transition-state theory on HSE06-D3(BJ)//r2SCAN+rVV10 gives the reaction O-SiH3* + H2O + H2O → O-SiH2(OH)* + H2 + H2O (co-reactant's ligand exchange; following O-H* + SiH3(NiPr2) → O-SiH3* + HNiPr2; the grafted Si is bonded to one O of the surface) on OH-terminated α-cristobalite SiO$_{2}$(101), 4.9 single SiOH/nm² (1.63 nm² cell) (remark: r2SCAN+rVV10 missed its lab check on barriers; a higher saddle may lie on the way) a log10 k$_{ads}$→TS (k in s⁻¹) at 100 °C of -5.6, a log10 k$_{ads}$→TS (k in s⁻¹) at 200 °C of -2.0, a log10 k$_{ads}$→TS (k in s⁻¹) at 300 °C of 0.2 and a log10 k$_{ads}$→TS (k in s⁻¹) at 400 °C of 1.8.
r2SCAN meta-GGA predicts that Si on Zn's site next to a vacancy of Zn in wurtzite ZnO in P63mc (charge 0) has a net atomic charge from Bader analysis for one O atom 1.1 Å from the center of the defect of -1.49 e, a q$_{Bader}$(O) averaged over 2 atoms 2.3 Å from the defect center of -1.49 e, a q$_{Bader}$(Zn) averaged over 2 atoms 2.7 Å from the defect center of 1.29 e, a net atomic charge from Bader analysis for one O atom 2.7 Å from the center of the defect of -1.23 e, a net atomic charge from Bader analysis for one Zn atom 2.8 Å from the center of the defect of 1.27 e and a net atomic charge from Bader analysis for one O atom 2.8 Å from the center of the defect of -1.24 e.
r2SCAN+rVV10 predicts that dichlorobis(cyclopentadienyl)hafnium adsorbed on a full inhibitor layer of acetylacetone (enol) (bound by Hacac + NH2* → C5H7O2* + NH3; 3.4 per nm²), less one molecule per cell, on NH$_{2}$/NH-terminated amorphous Si$_{3}$N$_{4}$ (4.3 NH$_{2}$/nm², 4.3 NH/nm²) (1.16 nm² cell) (remark: not checked against measurements; one patch of a glass that a learned potential made; the slab has a lower form) has a molecular ΔE$_{ads}$ (negative for binding) of -0.96 eV.
r2SCAN meta-GGA predicts that Cl$_{\mathrm{i}}$ in orthorhombic ZrSi in Cmcm, no. 63 has a relaxation volume in a 192-site supercell of 22.8 Å3, a shortest defect–Zr distance of 2.37 Å and a Bader charge of the Cl defect atom of -1.07 e.
r2SCAN-D4//ωB97X-D3(BJ) gives the gas-phase dissociation SnMeI2 → SnI2 + CH3 (remark: not checked against measurements) a bond dissociation energy (BDE) at 0 K of 1.03 eV.
r2SCAN+rVV10 predicts that rutile TiO2 with 1 Zr for Ti in 8 formula units ((110) film clamped to the lattice of SnO2, space group Cm, the ideal rutile cell's axes a ≤ b) (remark: this method missed its lab check; functionals give different space groups; for one orientation of the dopants; the cell is polar, so this may be a frozen ferroelectric's response; r2SCAN+rVV10 missed a lab check of how strain shifts anatase's soft mode; undoped rutile TiO2 comes out much too soft) has a soft phonon frequency for polarization along a of 48 cm^-1, a soft TO mode frequency for E ∥ b of 48 cm^-1, a frequency of the soft mode polarized along c of 104 cm^-1, a proportion of the ionic dielectric response along a arising from the soft phonon of 0.22, a fractional soft-mode contribution to ε$_{ion}$ along b of 0.22 and a proportion of the ionic dielectric response along c arising from the soft phonon of 0.14.
B2GP-PLYP-D3(BJ)//ωB97X-D3(BJ) predicts that the gas-phase dissociative ionization e⁻ + AlCl2(hfac) → AlCl(hfac)⁺ + Cl + 2 e⁻ (hfac: hexafluoroacetylacetonato) (remark: not checked against measurements) has a thermochemical threshold at 0 K of 11.79 eV.
rev-vdW-DF2 gives acetic acid adsorbed on W(110), with half a layer of O in threefold hollows (2×1) (coverage 0.88 per nm², intact) (remark: not checked against measurements) an adsorption energy E$_{ads}$ (negative = exothermic) of -1.15 eV.